Calculated properties

Calculations on an ordered monolayer of the sulfonic acid C8H18O3S (R-SO3H → RSO3* + H*, R = octyl, H* on a surface anion) on bare (001) surface of the monoclinic polymorph of HfO₂ (2.53 molecules per square nanometre, with 2 in the computational cell) with optB88-vdW on rev-vdW-DF2 geometries (remark: this kind of calculation missed its lab check; such changes were mostly too negative; includes a rearrangement of the surface) yield a WF shift vs. uncoated substrate (flat-band vacuum-level step) of -1.32 eV. Calculations on the reaction Ir(hfac)* + H* → Ir* + Hhfac* on Ir(211) (Hhfac: hexafluoroacetylacetone (enol), hfac: hexafluoroacetylacetonate) with rev-vdW-DF2 (remark: this method puts whole depositions too far uphill) yield a ΔE of reaction with adsorbates at infinite separation of 0.42 eV. With HSE06 (relaxed in HSE06), we obtain for fluorine substituting for oxygen in amorphous InGaZnO₄ (in place of an O atom that had two Ga neighbors at 1.85 and 1.86 Å and one Zn neighbor at 2.11 Å) (remark: a learned potential made the glass; not checked against measurements; one site in one model; includes a lasting rearrangement of the glass) a (1+/1−) thermodynamic transition level below the conduction band edge of 0.05 eV. With r2SCAN+rVV10, we obtain for fluorinated α-Al₂O₃ (0001) surface, bridging F density 15.3 nm⁻², following replacement of 1.5 O nm⁻² at 2 F per O (1.37 nm² supercell) (remark: a rebuilt layer, which a real surface needn't reach) a ΔV_vac relative to the unmodified surface, referenced to the bulk-like potential in the slab interior of 0.95 eV.